Crystal  Case  Theory  Remark  Interatomic distance from Ca to its 3rd nearest Si among the neighbours of Ca and of its original site [Å]  Ca–Si stretching force constant for the 3rd nearest Si among the neighbors of Ca and of its initial site [eV/Å²]  Ca–Si distance (4th nearest Si among the neighbors of Ca and of its original site) [Å]  Radial force constant for the 4th shortest Ca–Si contact (counting Si atoms neighbouring Ca or its unrelaxed site) [eV/Å²]
4H-SiC  substitutional calcium impurity at the carbon site, 4H, C(h) site, q = +2, Ca off-site after relaxation  DFT-r2SCAN  rough, as its electronic state depends on the k-points  2.68  6.7  2.77  5.4